r2SCAN+rVV10 run on bare Mo(110), reaction [C4H7O]* + Mo(CO)6 → [C4H7O]Mo(CO)5* + CO at a full inhibitor layer of butanal (bound by butanal → C4H7O* + ½ H2; 5.9 per nm²), less one molecule per cell,, 1.54 nm² cell (remark: an unconfirmed saddle) finished: reacting Mo-O distance at the transition state = 2.87 Å, reacting Mo-C distance at the transition state = 3.17 Å
r2SCAN+rVV10 run on amorphous Al₂O₃ surface bearing 7.2 OH groups per nm², reaction [C5H7O2]* + Mo(MeCp)(CO)2(NO) → [C5H7O2]Mo(MeCp)(CO)(NO)* + CO (Mo(MeCp)(CO)2(NO) = dicarbonyl(methylcyclopentadienyl)(nitrosyl)molybdenum) at a full inhibitor layer of acetylacetone (enol) (bound by Hacac + OH* → C5H7O2* + H2O; 3.6 per nm²), 1.11 nm² of surface per supercell (remark: an unconfirmed saddle; one patch of a glass that a learned potential made; the slab has a lower form) finished: reacting Mo-O distance at the transition state = 2.40 Å, reacting Mo-C distance at the transition state = 2.45 Å